amorphous HfO$_{2}$ with 6.7 OH/nm², reaction InCp → In* + C5H5* (InCp = (cyclopentadienyl)indium), lateral cell area 1.19 nm², under 10 Pa of gas by transition-state theory on rev-vdW-DF2//r²SCAN+rVV10 (remark: this method missed its lab check on sticking probabilities; one patch of a glass that a learned potential made; with estimated vibrations) → log10(k/s⁻¹) from the adsorbed state at 250 °C 6.4
clean TiN(100), MoO2Cl2 adsorbed on a full inhibitor layer of iodoethane (bound by EtI → C2H5* + I*; 1.7 per nm²), 1.78 nm² surface unit cell by optB88-vdW//r²SCAN+rVV10 (remark: not checked against measurements) → molecular adsorption energy, E(surface + molecule) − E(surface) − E(molecule) -3.35 eV